Simulation summary

RPBE//rev-vdW-DF2 predicts that Ru(C2H5)Cp(CO) adsorbed on Ru(0001) (remark: the same calculation in rev-vdW-DF2 missed its lab check; some starts fell apart, so it may be short-lived) has a ΔE$_{form}$ (ref. Ru(s), CH$_4$(g), H$_2$O(g), H$_2$(g)) of 9.98 eV.